Calculated properties

FeMo(SO4)3 (R-3, rhombohedral) by HSE06 → calculated band gap 1.4 eV